First-principles data

formula	case	functional	remark	k_t² [%]
wurtzite AlN co-doped with In (12.5% of cation sites) and Y (12.5% of cation sites)	fully relaxed Al36In6Y6N48 supercell, one special quasi-random structure	DFT-LDA	the same calculation in r2SCAN+rVV10 missed its lab check	9.9
wurtzite AlN co-doped with Mg (16.7% of cation sites) and Si (16.7% of cation sites)	(0001) layer biaxially strained by 0%, one Al32Mg8Si8N48 quasirandom cell, no configurational averaging	DFT-LDA	the same calculation in r2SCAN+rVV10 missed its lab check	7.9
wz-Al0.75Sc0.25N with a cation-site Gd concentration of 16.7%	fully relaxed Al28Sc12Gd8N48 supercell, one special quasi-random structure	DFT (PBEsol)	the same calculation in r2SCAN+rVV10 missed its lab check	20.5
wurtzite AlN co-doped with Zn (4.17% of cation sites) and Zr (4.17% of cation sites)	fully relaxed Al44Zn2Zr2N48 supercell, one special quasi-random structure	HSE06 hybrid DFT	the same calculation in r2SCAN+rVV10 missed its lab check	8.4
wz-ZnO with a cation-site Mg concentration of 66.7%	(0001) layer biaxially strained by -3%, one Mg32Zn16O48 quasirandom cell, no configurational averaging	r2SCAN meta-GGA	not checked against measurements	7.9
wurtzite ZnO:Al with 12.5% cation-site substitution and 6.25% of cation sites vacant for charge compensation	fully relaxed Zn39Al6O48 supercell, one special quasi-random structure	r2SCAN meta-GGA	not checked against measurements	8.9
wurtzite AlN co-doped with Zn (12.5% of cation sites) and Zr (12.5% of cation sites)	fully relaxed Al36Zn6Zr6N48 supercell, one special quasi-random structure	DFT-LDA	the same calculation in r2SCAN+rVV10 missed its lab check	14.4
wurtzite Ga0.75Sc0.25N with Y on 12.5% of the cation sites	stress-free, one quasi-random Ga30Sc12Y6N48 cell	DFT (PBEsol)	not checked against measurements	16.4
wurtzite GaN co-doped with Mg (25% of cation sites) and Zr (25% of cation sites)	fully relaxed Ga24Mg12Zr12N48 supercell, one special quasi-random structure	DFT (PBEsol)	not checked against measurements	25.0
wurtzite AlN with Sr on 8.33% of the cation sites and Si on 8.33% of the cation sites	stress-free, one quasi-random Al40Sr4Si4N48 cell	DFT (PBEsol)	the same calculation in r2SCAN+rVV10 missed its lab check	5.4
wz-AlN with a cation-site Y concentration of 41.7%	fully relaxed Al28Y20N48 supercell, one special quasi-random structure	HSE06 hybrid DFT	the same calculation in r2SCAN+rVV10 missed its lab check	18.4
wurtzite AlN with In on 12.5% of the cation sites and Gd on 12.5% of the cation sites	stress-free, one quasi-random Al36In6Gd6N48 cell	HSE06 hybrid DFT	the same calculation in r2SCAN+rVV10 missed its lab check	7.8
wurtzite Al0.75Sc0.25N with 4.17% Ca on the cation sublattice and 4.17% O on the anion sublattice	fully relaxed Al34Sc12Ca2N46O2 supercell, one special quasi-random structure	r2SCAN meta-GGA	the same calculation in r2SCAN+rVV10 missed its lab check	15.0
wz-ZnO with a cation-site Sr concentration of 4.17%	fully relaxed Zn46Sr2O48 supercell, one special quasi-random structure	HSE06 hybrid DFT	not checked against measurements	7.9
wurtzite AlN co-doped with Zn (8.33% of cation sites) and Hf (8.33% of cation sites)	(0001) layer biaxially strained by +3%, one Al40Zn4Hf4N48 quasirandom cell, no configurational averaging	r²SCAN+rVV10	this method missed its lab check	19.6
wurtzite ZnO co-doped with Li (4.17% of cation sites) and Sc (4.17% of cation sites)	fully relaxed Zn44Li2Sc2O48 supercell, one special quasi-random structure	r²SCAN+rVV10	not checked against measurements	10.5
wz-Al0.67Sc0.33N with a cation-site Ga concentration of 16.7%	fully relaxed Al24Sc16Ga8N48 supercell, one special quasi-random structure	HSE06 hybrid DFT	the same calculation in r2SCAN+rVV10 missed its lab check	17.8
wurtzite AlN co-doped with Ca (33.3% of cation sites) and V (16.7% of cation sites)	fully relaxed Al24Ca16V8N48 supercell, one special quasi-random structure	r²SCAN+rVV10	this method missed its lab check	2.5
wurtzite AlN co-doped with Mg (8.33% of cation sites) and Hf (8.33% of cation sites)	(0001) layer biaxially strained by +1%, one Al40Mg4Hf4N48 quasirandom cell, no configurational averaging	DFT (PBEsol)	the same calculation in r2SCAN+rVV10 missed its lab check	16.2
wurtzite AlN with Be on 12.5% of the cation sites and Zr on 12.5% of the cation sites	stress-free, one quasi-random Al36Be6Zr6N48 cell	r²SCAN+rVV10	this method missed its lab check; linear only in small fields; linear only in small strains; functionals disagree widely	1.3
wurtzite AlN co-doped with Ca (16.7% of cation sites) and Hf (16.7% of cation sites)	(0001) layer biaxially strained by 0%, one Al32Ca8Hf8N48 quasirandom cell, no configurational averaging	r2SCAN meta-GGA	the same calculation in r2SCAN+rVV10 missed its lab check	9.2
La-substituted wurtzite AlN (25% of all cation sites) with substitution limited to every second c-plane cation layer	Al36La12N48 supercell, zero stress	DFT-LDA	the same calculation in r2SCAN+rVV10 missed its lab check	2.7
wz-Al0.67Sc0.33N with a cation-site Y concentration of 8.33%	fully relaxed Al28Sc16Y4N48 supercell, one special quasi-random structure	r²SCAN+rVV10	this method missed its lab check	21.9
wurtzite AlN co-doped with Zn (8.33% of cation sites) and Zr (8.33% of cation sites)	(0001) layer biaxially strained by -3%, one Al40Zn4Zr4N48 quasirandom cell, no configurational averaging	DFT (PBEsol)	the same calculation in r2SCAN+rVV10 missed its lab check	4.3
wurtzite AlN co-doped with Ca (16.7% of cation sites) and Zr (16.7% of cation sites)	fully relaxed Al32Ca8Zr8N48 supercell, one special quasi-random structure	DFT (PBEsol)	the same calculation in r2SCAN+rVV10 missed its lab check	12.9
wurtzite Al0.75Sc0.25N co-doped with Mg (8.33% of cation sites) and Ti (8.33% of cation sites)	fully relaxed Al28Sc12Ti4Mg4N48 supercell, one special quasi-random structure	r2SCAN meta-GGA	the same calculation in r2SCAN+rVV10 missed its lab check	19.6
wz-Al0.67Sc0.33N with a cation-site Ga concentration of 8.33%	(0001) layer biaxially strained by +2%, one Al28Sc16Ga4N48 quasirandom cell, no configurational averaging	r²SCAN+rVV10	this method missed its lab check	31.7
wurtzite ZnO with Al on 8.33% of the cation sites and compensating vacancies on 4.17% of the cation sites	stress-free, one quasi-random Zn42Al4O48 cell	r2SCAN meta-GGA	not checked against measurements	8.6
wurtzite AlN with Mg on 4.17% of the cation sites and Ti on 4.17% of the cation sites	stress-free, one quasi-random Al44Mg2Ti2N48 cell	DFT (PBEsol)	the same calculation in r2SCAN+rVV10 missed its lab check	8.7
wurtzite ZnO:Sc with 4.17% cation-site substitution and 2.08% of cation sites vacant for charge compensation	fully relaxed Zn45Sc2O48 supercell, one special quasi-random structure	r²SCAN+rVV10	not checked against measurements; functionals disagree widely	19.6
wz-AlN with a cation-site B concentration of 16.7%	fully relaxed Al40B8N48 supercell, one special quasi-random structure	DFT (PBEsol)	the same calculation in r2SCAN+rVV10 missed its lab check	5.1
wurtzite GaN with Ca on 16.7% of the cation sites and Zr on 16.7% of the cation sites	stress-free, one quasi-random Ga32Ca8Zr8N48 cell	DFT-LDA	not checked against measurements	8.6